crystal, case, theory, remark, result
bare TiN(100), "S atom (bonded to C, and to Ti of the surface) of intact adsorbed COS, coverage 0.86 per nm²", PBEsol ΔSCF on r²SCAN+rVV10 geometries, "its lab check passed, but had no case like this", "S 2p3/2 binding energy (referenced to the Fermi level, calibrated to one measured line) 161.90 eV"
"NiSi(010) (clean surface, Pnma indexing, b = shortest axis)", "S atom (bonded to H and C, and to Ni of the surface) of intact adsorbed BuSH, coverage 0.89 per nm²", RPBE ΔSCF on r²SCAN+rVV10 geometries, "its lab check passed, but had no case like this; the thin slab distorts; the surface is metastable, as it has a lower form; at best metastable, as a reacted form is lower", "S 2p3/2 binding energy (referenced to the Fermi level, calibrated to one measured line) 163.67 eV"
uncovered (0001) face of ruthenium, "S atom (bonded to C, and to Ru of the surface) of intact adsorbed COS, coverage 0.99 per nm²", PBEsol ΔSCF on r²SCAN+rVV10 geometries, "its lab check passed, but had no case like this; at best metastable, as a reacted form is lower", "S 2p3/2 binding energy (referenced to the Fermi level, calibrated to one measured line) 163.54 eV"
"OH/H-terminated Si(100)-(2×1) (one of each per dimer, all OH on the same side of the dimer row)", "S atom (in a molecule with no bond to the surface; bonded to H and C; accepting an H bond from O, donating an H bond to O) of intact adsorbed HexSH, coverage 0.85 per nm²", HSE06 ΔSCF on r²SCAN+rVV10 geometries, "its lab check passed, but had no case like this; the surface is metastable, as it has a lower form", "EB(S 2p3/2) (adsorbate-free surface E_vac = 0, calibrated to one experimental line) 167.92 eV"
amorphous InGaZnO4 with an amorphous SiO2 overlayer, "added S atom (bonded to 1 Si at 2.13 Å, 1 Ga at 2.31 Å and 1 In at 2.60 Å; 0.7 Å into the amorphous InGaZnO4 from the interface) at an O vacancy with added S (charge 0; 0.7 Å into the amorphous InGaZnO4 from the interface) in a stack", HSE06 ΔSCF, atoms' shifts narrowly missed their lab check; one small model of the interface, S 2p3/2 core level to amorphous InGaZnO4 VBM energy separation (calibrated to one measured peak) 158.87 eV
uncovered (100) face of copper, "S atom (bonded to H and C, and to 2 Cu of the surface) of intact adsorbed EtSH, coverage 0.99 per nm²", RPBE ΔSCF on r²SCAN+rVV10 geometries, "its lab check passed, but had no case like this", "S 2p3/2 binding energy (referenced to the Fermi level, calibrated to one measured line) 163.98 eV"
uncovered (0001) face of cobalt, "S atom (bonded to H and C, and to 2 Co of the surface) of intact adsorbed BuSH, coverage 1.19 per nm²", PBEsol ΔSCF on r²SCAN+rVV10 geometries, "its lab check passed, but had no case like this; at best metastable, as a reacted form is lower", "S 2p3/2 binding energy (referenced to the Fermi level, calibrated to one measured line) 163.77 eV"
bare monoclinic HfO2(-111), "S atom (bonded to H and C, and to Hf of the surface; donating an H bond to O) of intact adsorbed BuSH, coverage 0.76 per nm²", HSE06 ΔSCF on r²SCAN+rVV10 geometries, "its lab check passed, but had no case like this", "EB(S 2p3/2) (adsorbate-free surface E_vac = 0, calibrated to one experimental line) 168.47 eV"